Simulation summary

Calculations on PbSr4Cl10 (I4/m) with r2SCAN+rVV10 yield an electron effective mass m* of 1.80 m_e.

Calculations on Au7Mg (I4/mmm) with DFT (r2SCAN) yield a volume of 17.4 A^3/atom.

With DFT (r2SCAN), we obtain for MgGeSe2 (P-3m1) an enthalpy of formation of -0.73 eV/atom.

With DFT (r2SCAN), we obtain for Zn5Cu3La2 (Ibam) an unscreened free-carrier plasma energy ħω_p of 3.06 eV, a minimum Drude plasma frequency over polarization directions of 2.43 eV, a first (lowest) plasmon energy of 12.58 eV, a localized surface plasmon resonance quality factor −ε_1/ε_2 at 633 nm of 0.65, an absorptance averaged over the solar spectrum in the opaque limit of 34 % and a visible light transmittance of a 10 nm film of 29 %.

With r2SCAN+U, we obtain for Ra2La2MnW2O12 (R-3m) a modulus of the Mn atomic spin moment with SO coupling of 4.11 μB.

Calculations on K3Na4Si3BF22 (Imm2) with DFT (r2SCAN) yield an electron effective mass along the a axis of 0.59 m_e, an electron effective mass along the c axis of 0.60 m_e and a m_e*[010] of 0.61 m_e.

With DFT (r2SCAN), we obtain for AuNi4La2P3 (P-4m2) a reflectivity at 450 nm of 46 %, a reflectivity at 550 nm of 46 %, a reflectivity at 633 nm of 46 % and a reflectivity at 650 nm of 46 %.

Calculations on FeNi2O4 (Fd-3m) with DFT (r2SCAN) yield a mean combined spin moment of each Fe atom and the polarization it induces of 2 μB.

With DFT (r2SCAN), we obtain for RuMgLaRaO6 (I-4) a basal-plane hole effective mass of 5.0 m_e and a hole effective mass along the c axis of 3.7 m_e.

Calculations on GaBa2SbS5 (Cmc21) with r2SCAN+rVV10 shifted to the HSE06 gap yield a refractive index along the a axis at 589 nm of 2.88, a n (E ∥ b, λ = 589 nm) of 2.66 and a n (E ∥ c, λ = 589 nm) of 2.74.

With r2SCAN+rVV10, we obtain for Sn-119 Moessbauer spectrometry of BiSn (P4/nmm) an isomeric shift of Sn referred to CaSnO3 or SnO2 of 2.85 mm/s and an electric quadrupole splitting at the tin nucleus of 0.01 mm/s.

Calculations on Zn2Ir3Mn (Cmmm) with DFT (r2SCAN) yield a distance between the nearest manganese and iridium atoms of 2.57 angstrom and a distance between the nearest iridium and zinc atoms of 2.59 angstrom.

Calculations on HgNi2I6 (P-31m) with r2SCAN+U+rVV10 yield a basal-plane hole effective mass of 1.1 m_e and a hole effective mass along the c axis of 2.3 m_e.

With r2SCAN+U, we obtain for NiLi4GeO6 (C2) a main component V_zz of the EFG tensor at Ni of -0.25 ×10²¹ V/m², a quadrupole asymmetry parameter for nickel of 0.98, an unsigned quadrupole coupling constant (QCC) of Ni of 0.975 MHz, a highest Ni NQR frequency of 0.560 MHz, a main component V_zz of the EFG tensor at Ge of 1.48 ×10²¹ V/m² and a quadrupole asymmetry parameter for germanium of 0.31.

Calculations on TaNpCsO6 (Imma) with DFT (r2SCAN) yield an enthalpy of formation of -2.98 eV/atom.

Calculations on AgAc2P2O (C2/m) with DFT (r2SCAN) yield an occupation n_6d per Ac atom of 1.6, a centre of gravity of the occupied Ac 6d states with respect to the top of the valence band of -3.34 eV, an occupation n_5f per Ac atom of 0.5, a centre of gravity of the occupied Ac 5f states with respect to the top of the valence band of -3.09 eV, an occupation n_4d per Ag atom of 9.7 and a centre of gravity of the occupied Ag 4d states with respect to the top of the valence band of -5.19 eV.